Computed values

Compound	Symmetry	Case	Functional	Result
Ta4W3Mo4	C2/m	neutral W vacancy (next to 4 Mo, 2 Ta and 2 W), 44-atom cell, from the pure elements	PET-OMat-S (machine-learned potential)	defect formation enthalpy ΔH_f 3.9 eV
In2HfSiO7	Cm	(010) surface, 8.8 Å film	HSE06	valence band maximum below the vacuum level 7.9 eV